{"formula": "monoclinic HfO2", "sg": "P21/c", "case": "threefold O site", "xc": "DFT-HSE06", "nearest-neighbor O–Hf distance [Å]": 2.03, "k_stretch(O–Hf) for the nearest Hf [eV/Å²]": 7.2, "interatomic distance r_O–Hf (2nd nearest Hf) [Å]": 2.04, "radial O–Hf force constant kr (2nd closest neighbouring Hf atom) [eV/Å²]": 6.5, "3rd shortest O–Hf interatomic distance [Å]": 2.12, "O–Hf stretching force constant for the 3rd nearest Hf atom [eV/Å²]": 4.1}